Simulation summary

- ordered Na3AlAs0.5P1.5 (Cm, No. 8): PBEsol E_f -0.50 eV per atom
- CsRbSeF6 (P3m1): HSE06 calculated direct gap E_g,dir 6.158 eV, G_VRH 6.53 GPa, isotropic Young's modulus in the Voigt–Reuss–Hill (VRH) scheme 17.67 GPa, Poisson's ratio from the Hill-averaged bulk and shear moduli 0.353, longitudinal wave velocity of the polycrystalline aggregate 2.655 km/s, v_t (polycrystal) 1.266 km/s